First-principles data

| Formula | Symmetry | System | Theory | Result |
|---|---|---|---|---|
| Ba3Cu2Au2(010) | Immm | - | DFT (PBE) | surface energy γ 0.24 J m⁻² |
| RhBO3 | R-3c | start: r²SCAN | G0W0 from r2SCAN | G0W0-corrected r2SCAN minimum direct band gap 2.81 eV; energy of the minimum direct gap above Eg in r²SCAN-based G₀W₀ 0.03 eV |